Computed values

ZnHfP [P4/nmm]; r2SCAN+rVV10; volume 17.5 Å³ per atom
CuBiBaF₇ [P2₁/c]; r2SCAN (remark: the magnetic order is undecided); magnetic moment 0.10 μB per atom
RuGaO₄ [P2₁/c]; r2SCAN+rVV10; volume 10.2 Å³ per atom
Bi₂Au₃CsFr₂ [R3̄m]; r2SCAN; magnetic moment 0.00 μB per atom
CrPbO₄ [I4₁/amd]; r2SCAN+rVV10; formation energy -1.78 eV per atom; vs expt.: CrPbO4 (P21/c): formation enthalpy = -225.2 kcal/mol (single crystal, 298 K)
GaFe₂Sm₆(110) surface [Immm]; r2SCAN; surface energy 0.95 J/m²
Sn₄Fe₈NbTa₂Ti [P4/mmm]; r2SCAN; volume 14.7 Å³ per atom
NaReSiO6 [P-1]; r2SCAN; density 4.09 g/cm³; energy above competing phases 32 meV/atom; cohesive energy 5.67 eV/atom